barium niobium oxide Ba2Nb2O7 in P21, Ba-site Sc (12-fold site), 1/8 substitution by DFT-HSE06 => computed maximum gap around the Fermi energy 3.639 eV, computed occupied-unoccupied gap 0.000 eV
L12 MnPt3 in Pm-3m by DFT-PBEsol => density of states within about 0.4 eV of the Fermi energy 0.861 states/eV per atom, spin polarization ratio near the Fermi energy 38.53 %, largest local spin magnetic moment μ_spin 3.778 Bohr magnetons; vs experiment: ordered moment = 3.6 μB (Cu3Au type, for Mn, 77 K, neutron diffraction and magnetization)
tantalum tungsten tin sulfide TaW2SnS8 in Cm, isolated sheet, number of layers: 2 by rVV10 => work function φ 5.95 eV
MgLaCu2Ga2 intermetallic in P-3m1 by DFT-PBEsol => C33 131.6 GPa, C44 43.48 GPa, Poisson's ratio (Hill) 0.265, speed of sound (longitudinal, polycrystalline) 4.754 km/s, polycrystalline transverse sound velocity 2.689 km/s, θ_D from the mean sound velocity 337.4 K
RbP2H3O6 in P-1, Se substituting for P (site 2 of 2), 1 in 4 by mBEEF => total spin magnetic moment of the cell 1 Bohr magnetons, largest local spin magnetic moment μ_spin 0.241 Bohr magnetons
Ca3PdCu intermetallic in P21/m by DFT-HSE06 => density of states within about 0.2 eV of the Fermi energy 0.391 states/eV per atom
InSbS in Cm by HSE06+D3 => length of lattice vector a 12.76 Å, unit cell dimension b 4.007 Å, unit-cell parameter c 7.350 Å, density 5.316 g/cm3, nearest-neighbor distance averaged over all atoms 2.604 Å, conventional unit-cell parameter β 116.7 degrees
Si3CGe2 in P3m1, (11-20)-oriented surface, slab thickness = 3.6 Å by rev-vdW-DF2 (remark: doubtful: it includes the strain energy of another functional's geometry) => surface formation energy 0.61 J m-2
titanium tantalum germanide Ti3Ta3Ge4 in C2, neutral Ge-on-Ta antisite (6-fold site), 30-atom cell, chemical potentials of the pure elements by DFT-HSE06 (remark: doubtful: it includes the strain energy of another functional's geometry) => formation energy 3.57 eV
double perovskite LiLa2SbO6, (010)-oriented surface, slab thickness = 8.6 Å by DFT-PBEsol => electron affinity (EA) 3.36 eV
HfSi2O6 in C2/c, neutral Si-on-Hf antisite, 36-atom cell, chemical potentials of the pure elements by DFT-PBEsol => formation energy 4.06 eV
manganese gold nitride Mn2AuN in R-3m, (11-20)-oriented surface, slab thickness = 7.2 Å by DFT-HSE06 (remark: doubtful: it includes the strain energy of another functional's geometry) => surface formation energy 1.09 J m-2